Computed values

With DFT-LDA, we obtain for Nb substituting for Cd in Ag2CdSiS4 (Pmn21) (1 in 4) (remark: doubtful: it includes the strain energy of another functional's geometry) a substitution energy of 1.7 eV. Calculations on a neutral missing P atom (next to 3 Ga and 1 In) in ordered In₀.₅Ga₀.₅P (P3m1) (relative to the pure elements, supercell of 36 atoms) with MACE-MPA-0 (machine-learned potential) yield a defect formation energy of 2.3 eV. Calculations on NiPdGe₂ (Pmn2₁) with SG4 yield a density of states within about 0.4 eV of the Fermi level of 0.322 states/eV per atom. Calculations on the SrPd₅Bi₂(001) surface (Immm) (t_film = 5.7 Å) with r2SCAN meta-GGA yield a density of states within about 0.2 eV of the Fermi level of 0.806 states/eV per atom. With GGA-PBEsol, we obtain for a La atom occupying a Ba lattice site in Ba₂ScRuO₆ (Fm-3m) (1 in every 6 substituted) (remark: not the ground state; doubtful) a substitution energy of -1.8 eV. Calculations on a neutral missing N atom (3-fold site) in SrMg₂WN₄ (Pmn2₁) (32 atoms/cell) with HSE06 hybrid DFT (remark: doubtful: a label or description may not fit the structure that was computed) yield a theoretical widest gap near the Fermi level of 1.649 eV and a theoretical gap between filled and empty levels of 1.102 eV. With GGA-PBEsol, we obtain for the (100) surface of Nb8V2Mo (C2/m) (15.1 Å film) a work function of 4.0 eV. Calculations on MgCoCrS₄ (Imma) with r2SCAN meta-GGA yield a theoretical widest gap near the Fermi level of 1.084 eV and a theoretical gap between filled and empty levels of 1.084 eV. With HSE06 hybrid DFT, we obtain for the Mg₂C₃(010) surface (C2/m) (t_film = 9.3 Å) an electron affinity of 2.1 eV. With r2SCAN meta-GGA, we obtain for BaSr₂Fe₂O₆ (I4/mmm) (remark: not the ground state) a lattice constant a of 3.916 Å, a lattice constant c of 20.72 Å, a density of 5.438 g/cm³, a mean distance to the nearest neighbour of 2.104 Å and a shortest distance between two atoms of 1.881 Å. Calculations on the Cd₄AsSe₂I(100) surface (I-42m) (t_film = 9.3 Å) with GGA-PBEsol yield a surface energy of 0.4 J/m2. With HSE06 hybrid DFT, we obtain for a neutral missing Cd atom (next to 4 Se) in ordered CdS₀.₄Se₀.₆ (I-4m2) (relative to the pure elements, supercell of 30 atoms) (remark: doubtful: it includes the strain energy of another functional's geometry) a defect formation energy of 4.6 eV. With GGA-PBEsol, we obtain for the V₅Cr₄Ni(110) surface (P4/mmm) (t_film = 6.1 Å) a theoretical band gap of 0.0 eV. With r2SCAN meta-GGA, we obtain for a neutral missing As atom (site 3 of 6) in InGaAl₄As₆ (P3m1) (48 atoms/cell) a mean outward shift of the defect site's first shell of neighbours of -0.173 Å and a largest shift of a host atom of 0.434 Å. With r²SCAN+SOC, we obtain for the CaLaZnIn(110) surface (F-43m) (t_film = 5.3 Å) a work function of 3.0 eV. With MS-B86bl, we obtain for the (100) surface of Hf2Ti4In3 (C2/m) (20.7 Å film) a work function of 3.7 eV. With HSE06 hybrid DFT, we obtain for a neutral missing Al atom (2-fold site) in RhAl₅ (I4/mcm) (in the aluminum-rich limit, using a cell of 48 atoms) (remark: doubtful: it includes the strain energy of another functional's geometry) a defect formation energy of 1.9 eV. With GGA-PBEsol, we obtain for the (110) surface of Sr3In4Ge2 (C2/m) (4.3 Å film) a surface energy of 0.7 J/m2. Calculations on BaPbTiSnO₆ (Pmmm) with PBEsol+U yield a volume of 13 Å³/atom. Calculations on the ThCr2Si2-type TbFe₂Ge₂(100) surface (t_film = 4.0 Å) with GGA-PBEsol yield a density of states within about 0.2 eV of the Fermi level of 1.653 states/eV per atom, a spin polarisation near the Fermi level of -69.38 % and a largest spin moment on one atom of 5.727 μB. With r2SCAN meta-GGA, we obtain for the Ag₃Cu₂Al₂(11-20) surface (R3m) (t_film = 7.0 Å) a surface energy of 1.1 J/m2. Calculations on Mg2MnI4Br2 (C2/m) with DD-RSH-CAM yield a net moment of 0.6 μB/atom. With MACE-MPA-0+D3(BJ) (machine-learned potential), we obtain for an Y atom occupying a Zr lattice site in a sheet of ZrPtSSe₃ (1 in every 6 substituted) a substitution energy of -0.3 eV. With DFT-LDA, we obtain for a Sb atom occupying a P lattice site (4-fold site) in Sr₂Cu₄GeP₃ (P-4m2) (1 in every 12 substituted) a density of states within about 0.4 eV of the Fermi level of 0.296 states/eV per atom. With DFT-LDA, we obtain for W substituting for Mo in Mo2CrMn3 (R-3m) (1 in 8) a density of states within about 0.4 eV of the Fermi level of 1.497 states/eV per atom, a net spin moment of the cell of 0.034 μB and a largest spin moment on one atom of 0.005 μB. With r2SCAN meta-GGA, we obtain for a Sn atom occupying a Pb lattice site in Pb₂AlNbO₆ (Fm-3m) (1 in every 8 substituted) (remark: doubtful: the cell isn't fully relaxed) a substitution energy of 0.6 eV. Calculations on a sheet of PdGeS3 (Cmc21) (1 layer) with DFT-LDA yield an ionization energy of 5.7 eV. With r2SCAN meta-GGA, we obtain for the Hf₅TaC₆(010) surface (C2/m) (t_film = 4.9 Å) a density of states within about 0.2 eV of the Fermi level of 0.410 states/eV per atom. Calculations on ordered GeS₀.₅Te₀.₅ (P2₁/m) with HSEsol+SOC yield a theoretical band gap of 0.7 eV. Calculations on the (0001) surface of Ir2CuAl4 (R-3m) (13.3 Å film) with HLE17 yield a work function of 4.5 eV. With v2-sregTM, we obtain for VHf2TaC4 (R-3m) a density of states within about 0.4 eV of the Fermi level of 0.332 states/eV per atom. With rMS-RPBEl, we obtain for the Mo₃Al₂C(001) surface (P4₁32) (t_film = 6.8 Å) a density of states within about 0.2 eV of the Fermi level of 0.654 states/eV per atom.